DFT results

Sr3CaCu2Sb2 (space group P-4m2) was studied in SevenNet-l3i5+D3(BJ) (machine-learned potential), where its transverse sound velocity vt of the polycrystalline aggregate equals 1.622 km s⁻¹ and its Debye temperature (elastic) equals 179.2 K. Within Stillinger-Weber (force field), ordered Hg0.2Zn0.8Se0.6S0.2Te0.2 (space group Pm) is found to have a transverse sound velocity vt of the polycrystalline aggregate of 2.107 km s⁻¹ and a Debye temperature (elastic) of 243.7 K.